baddeleyite-type hafnia, Cu(i)–Al(Hf) center, charge -1, spin 1/2, about C1 symmetry, nucleus: Hf with 7 O at 2.08 to 2.28 Å and 1 Cu at 2.60 Å, 2.6 Å from the atom with the most spin by DD-PBE0 on HSE06 geometries (remark: hardly checked against measurements for such a metal; this charge is never the stable one; the orbital term is left out, and may be large; the isotropic part lacks core polarization) → isotropic ¹⁷⁷Hf hyperfine coupling a 27.1 MHz, axial ¹⁷⁷Hf hyperfine coupling b (A∥ = a + 2b) 8.17 MHz
near-interface V_Si in a SiO2/Si0.75Ge0.25(001) stack (Si0.75Ge0.25 strained to Si), 3.5 angstroms inside the Si0.75Ge0.25 from interface 1, at a site with 1 Ge and 3 Si bonds by TASK (remark: one site in one model; one charge is only metastable; a nearby site is lower; a lower state of another sort isn't counted; includes a wider rearrangement of the stack; the same calculation in HSE06 missed its lab check) → transition level above valence band of Si0.75Ge0.25 (+1/0) -0.53 eV
purple plague (space group #225), Ar bound to the Al vacancy by DFT-r2SCAN (remark: not checked against measurements) → log10 of the vacancies per host atom needed to trap half of the Ar (100 °C) -39.7, log10 of the vacancies per host atom needed to trap half of the Ar (400 °C) -22.0, log10 of the vacancies per host atom needed to trap half of the Ar (800 °C) -13.8
NH2- and NH-terminated a-Si3N4 (rearranged structure), one impact of a neutral 25 eV H atom, along the normal, aimed 0.1 Å from the highest Si atom, closest distance of the line 0.60 Å to H 0.7 Å above the top and 0.66 Å to N at the top, with the slab at 0 K, depths taken from the host's highest atom, positive beneath, negative above by r2SCAN molecular dynamics (remark: one trajectory, not a mean; a learned potential made the glass) → kinetic energy of the projectile (at 22.2 fs) 19.77 eV
amorphous InGaZnO4 surface at a coverage of 6.9 OH per nm², surface O atom (bonded to Zn and Ga, and to Ta of the adsorbate; 0.6 Å below the adsorbate-free surface's top heavy atom) beside the adsorbed product of the step O-H* + Ta(NtBu)(NEt2)3 → O-Ta(NtBu)(NEt2)2* + HNEt2, surface coverage 0.86 nm⁻² by r2SCAN on r2SCAN+rVV10 geometries (remark: one small patch, and a learned potential made the glass; the surface is metastable, as it has a lower form; the product may have lower forms) → Bader charge of O (ground state) -1.28 e, Bader charge of O (with the core hole, counting its charge) -0.79 e
bare Cu2O(111), reaction AlMe3 → AlMe2* + Me* (dissociative adsorption), 1.24 nm² supercell by r2SCAN+rVV10 (remark: the reference surface relaxed to a lower form; the saddle covers only part of the step) → zero-point correction to the activation barrier (from the adsorbed state) -0.03 eV, zero-point correction to the transition-state energy (relative to the separated reactants) -0.03 eV
the reaction RuO(cymene)* → RuO* + cymene* on Ru(10-11), cymene: p-cymene by optB88-vdW//rev-vdW-DF2 (remark: the same calculation in rev-vdW-DF2 missed its lab check; an adsorbate's ring lies on the surface, and has nearly left its metal; the barrier may be far too high, as the path may not begin at the reactant's lowest pose) → activation barrier from the adsorbed reactant 0.75 eV
wurtzite ZnO(10-10) bearing 11.9 F per nm² after fluorination, surface O atom (bonded to 3 Zn; 2.7 Å below the adsorbate-free surface's top heavy atom) beside intact adsorbed SiMe2(NMe2)2, surface coverage 0.75 nm⁻² by r2SCAN on r2SCAN+rVV10 geometries (remark: the surface is metastable, as it has a lower form; a bond of the surface opens) → Bader charge of O (ground state) -1.25 e, Bader charge of O (with the core hole, counting its charge) -0.77 e
amorphous In-Ga oxide (In:Ga = 1:1), In atom (bonded to 6 O; 3.41 Å from the defect) at interstitial H (charge +1; as a hydroxyl; nearest metals In at 2.6 Å, In at 2.6 Å, In at 3.0 Å, In at 3.4 Å and In at 3.4 Å) by LAK on r2SCAN geometries (remark: such values missed their lab check, which had only other elements; a learned potential made the glass) → quadrupole coupling C_Q of ¹¹⁵In 236 MHz
amorphous Ga-Zn oxide (Ga:Zn = 2:1), 96 O atoms, defect-free, quenched sample 8 by r2SCAN with semicore states (remark: such values missed their lab check; a learned potential made the glass) → mean size of the quadrupole coupling C_Q of ¹⁷O (over all) 4.84 MHz, mean size of the quadrupole coupling C_Q of ¹⁷O (over the 87 bonded to 3 metals) 5.06 MHz, mean size of the quadrupole coupling C_Q of ¹⁷O (over the 7 bonded to 4 metals) 2.54 MHz
rhombohedral LaAlO3 (space group R-3c), Sc on Al's site, in its lowest form at each charge by DFT-HSE06 (remark: rough, as the host's stress is far from linear; not checked against measurements) → change in formation energy at a hydrostatic volume change of -1.5% (charge 0) 241 meV, change in formation energy at a hydrostatic volume change of +1.5% (charge 0) -231 meV, change in formation energy at +2% biaxial strain in the (001) plane (charge 0) -505 meV, change in formation energy at -1% strain under uniaxial stress along [100] in the most favourable orientation (charge 0) 56 meV, change in formation energy at +1% strain under uniaxial stress along [100] in the most favourable orientation (charge 0) -62 meV
amorphous oxide with a metal composition of In:Ga:Zn = 3:1:1, O atom (neighbours In at 2.20 Å (which has 6 O), In at 2.25 Å (6 O), In at 2.34 Å (6 O), In at 2.44 Å (4 O); 3.35 Å from the defect) at an O vacancy holding one H (charge -1; as H on metal; the missing O was bonded to 4 In; nearest metals In at 2.2 Å, In at 2.3 Å, In at 2.5 Å, In at 2.6 Å and Ga at 3.5 Å) by LAK on r2SCAN geometries (remark: such values missed their lab check; a learned potential made the glass; it may ionize in a larger cell; metals trap two of the electrons, and in HSE06 such forms are almost never as stable as charge +1; the sign means little, as η is near 1) → quadrupole coupling C_Q of ¹⁷O 2.30 MHz, field-gradient asymmetry η 0.92
gaseous TaOBr, name: bromooxotantalum by CCSD(T)//ωB97X-D3(BJ) (remark: not checked against measurements; a ground state's spin is unsure; lacks much of the ion's spin-orbit lowering) → adiabatic electron affinity 2.02 eV
c-BN:Se (F-43m) with Se_N on 3.12% of N sites, 2.7×10²¹ cm⁻³, neutral dopants arranged periodically, fixed undoped r2SCAN cell, without spin-orbit interaction by LAK on r2SCAN geometries (remark: the same calculation in HSE06 missed its lab check; the Fermi level is uncertain) → Fermi level above the valence band edge 5.706 eV
α-gallium nitride, Ca(Ga)–As(N) center, charge +2, spin 1/2, about C1 symmetry, nucleus: N with 3 Ga at 1.89 to 1.94 Å and 1 Ca at 2.17 Å, 3.13 Å from the atom with the most spin by DFT-HSE06 → net p spin on the atom (in its PAW sphere) 0.057 electrons
aqueous-phase scission of the germanium–silicon bond in GeH2(OH)-SiH3 (a molecular model for SiGe) by the NH2O⁻ ion, explicit solvation by 3 further H2O, 1 mol dm⁻³ etchant, by an associative mechanism by r2SCAN-D4/SMD//B3LYP-D4 (remark: this method missed its lab check) → Gibbs energy of the product complex relative to the separated reactants (25 °C) -10.6 kJ/mol
interfacial B in the Ru(0001)/Ti(0001) coincidence cell, one solute atom per 1.01 nm², with Ti strained 2.2% and 2.2% to fit a 16:13 surface-cell match at 13.9° rotation by RPBE (remark: the same calculation in r2SCAN missed its lab check; an idealized interface, with no sites tried inside the Ti; the conductor would break within itself first) → Rice-Wang change in the work of separation per solute atom (negative if embrittling) (solute on the Ru fracture surface) 0.39 eV
ZrO2(-111) (monoclinic, clean surface), N atom (bonded to 2 C and Zr, and to Zr of the surface; one of 2 alike) of intact adsorbed Zr(NEtMe)4, surface coverage 0.75 nm⁻² by r2SCAN+rVV10 → shortest bond length N-C 1.46 Å, longest bond length N-C 1.47 Å, bond length N-Zr 2.27 Å, bond length N-Zr (to the surface) 2.33 Å, height above the adsorbate-free surface's top heavy atom 1.4 Å
the reaction NiCl2* → NiCl* + Cl* on Ni/Si-terminated NiSi(010) (axes b < a < c) by rev-vdW-DF2 (remark: this method missed its lab check; the saddle has no imaginary mode on a rigid slab; it probably has a faster way to split) → activation barrier from the adsorbed reactant 0.02 eV, energy of the transition state relative to the gas-phase reactant -3.83 eV
the transition state of the gas-phase protolysis Ir(EtCp)(CO)2 + HCl → IrCl(CO)2 + EtCpH, singlet path; EtCpH: 1-ethylcyclopentadiene by ωB97X-D3(BJ) → magnitude of the imaginary frequency 1035 cm-1, total Hirshfeld charge on the first reactant's atoms 0.42 e
Ti–ligand bond scission on Si/Ti-terminated Ti5Si3(0001) (Ti(cyclo[CCHCHCHCHCH])* → Ti* + cyclo[CCHCHCHCHCH]*) by harmonic transition-state theory on r2SCAN+rVV10//rev-vdW-DF2 (remark: the same calculation in rev-vdW-DF2 missed its lab check on barriers; run without spin, with rev-vdW-DF2's change with spin added; the program warned about an electronic state; no saddle, and the path may rise further) → log10 of the forward rate constant in s⁻¹ (200 °C) 2.1, log10 of the forward rate constant in s⁻¹ (300 °C) 4.1, log10 of the forward rate constant in s⁻¹ (400 °C) 5.5, log10 of the backward rate constant in s⁻¹ (300 °C, per site at unit coverages) 7.7
the reaction Mo(NH)I* → Mo(HI)N* on Mo/N-terminated β-Mo2N(001) by harmonic transition-state theory on r2SCAN+rVV10//rev-vdW-DF2 (remark: the same calculation in rev-vdW-DF2 missed its lab check on barriers; the program warned about an electronic state; a lower path, on which other bonds change too, may exist) → log10 of the forward rate constant in s⁻¹ (200 °C) -20.5, log10 of the forward rate constant in s⁻¹ (300 °C) -14.6, log10 of the forward rate constant in s⁻¹ (400 °C) -10.5
HfZrO4 (space group Pc), Mg on Hf's site next to Y on Hf's site, polar orthorhombic phase, Hf and Zr in alternate (001) planes, charge 0, spin 1/2, about C1 symmetry, nucleus: Zr with 7 O at 2.05 to 2.27 Å, 2.09 Å from the atom with the most spin by PBEsol on HSE06 geometries (remark: a lower, rearranged state exists; the isotropic part is numerically unsure by about 3 MHz; the isotropic part lacks core polarization) → isotropic ⁹¹Zr hyperfine coupling a 10.8 MHz
a-TiSi2O6, one CH4 molecule, at one cell's bottleneck, in a ring of 2 Ti, 5 Si and 7 O atoms, centred 1.8 Å from the nearest atom of the undisturbed glass, closest contact H to O 1.99 Å, at the transition state by r2SCAN+rVV10 (remark: a learned potential made the glass; bonds of the glass change; a lower path may be missing) → Bader charge of the molecule 0.02 e, longest bond length in the molecule 1.097 Å, largest displacement of an atom of the glass 1.00 Å, strain energy of the glass 1.00 eV
otherwise clean Si0.5Ge0.5(001)-2×1, strained to the lattice of Si (−2.0%), reaction Si2H5* → SiH(SiH3)* + H* (decomposition of an adsorbed fragment; the group's H moves to a surface Si atom that is three or more bonds from its site, and its Si atom bonds to a surface Si atom that is bonded to its site) at the two atoms of one dimer (Si-Si2H5 and Si-H), 2.36 nm² cell by r2SCAN+rVV10 (remark: this method missed its lab check on barriers; a lower path may exist; a spin crossing wasn't calculated; a state with two lone dangling bonds may have a lower, spin-polarized form; a structure isn't fully relaxed; one random arrangement of the alloy) → reverse barrier 0.84 eV
wurtzite aluminum nitride (space group #186), Ge(Al)–Ge(Al) center, charge +1, spin 1/2, about Cs symmetry, nucleus: Al with 4 N at 1.88 to 1.90 Å, 6.23 Å from the atom with the most spin, mean of 2 alike by DFT-HSE06 (remark: this charge is never the stable one; rough, as it's sensitive to the k-mesh; the isotropic part lacks core polarization) → principal ²⁷Al hyperfine value (smallest in size) 12.7 MHz, principal ²⁷Al hyperfine value (middle in size) 12.9 MHz, principal ²⁷Al hyperfine value (largest in size) 13.5 MHz
TaN (space group P-62m), Hf on Ta's site, the lowest of the inequivalent sites by optB86b-vdW on r2SCAN geometries (remark: not checked against measurements; may not be converged with the cell's size) → solution energy (against bulk Hf and bulk Ta) -1.43 eV
Al3Hf (space group I4/mmm), free-standing 0.47 nm diameter [100] nanowire, D022 structure, 4 atoms per repeat, as Al3Hf by DFT-r2SCAN (remark: not checked against measurements; magnetic here, unlike the bulk, perhaps spuriously) → excess energy over the bulk crystal (0 K) 1.911 eV/atom, excess energy per nominal surface area (0 K) 2.12 J/m²
beta-silicon carbide, V(Si)–Al(Si) center, at the lowest point of the migration energy curve by DFT-PBEsol (remark: the pair may not be bound; not checked against measurements) → relaxation volume (charge -1, Fermi level at the valence band top) -6.5 Å³, relaxation volume (charge -1, Fermi level at the conduction band bottom) -5.9 Å³
TaSi2 (space group P6222), interstitial C, under 1 bar each of CH4 and H2, if no compound forms by RPBE on rescaled r2SCAN geometries (remark: not checked against measurements) → log10 of the solubility in C atoms per host atom (100 °C) -53.8, log10 of the solubility in C atoms per host atom (400 °C) -27.7, log10 of the solubility in C atoms per host atom (800 °C) -15.3
dititanium nitride (space group #136), migration of the He interstitial, in a 1 bar helium atmosphere, along [001] where transport is fastest, solute assumed to remain dilute and form no compounds by r2SCAN + harmonic transition-state theory (remark: not checked against measurements; in at least one functional the barrier is too small to resolve; rough, as the barrier is comparable to kT) → log10 of the permeability in atoms/(m s) (100 °C) -27.1, log10 of the permeability in atoms/(m s) (400 °C) -7.8, log10 of the permeability in atoms/(m s) (800 °C) 1.1
a-WO3, reaction W-O + NH3 → W-NH2 + H-O of one molecule with one W-O bond, for one 1.83 Å W–O bond selected for low product energy, attacked W coordinated by 6 O, leaving O by 2 W, W–O–W angle 112° by r2SCAN+rVV10 (remark: a learned potential made the glass; other bonds change too; its cells are open ones, with large voids) → zero-point correction to the energy of the molecule beside the bond before it reacts (relative to the free gas and the empty glass) 0.14 eV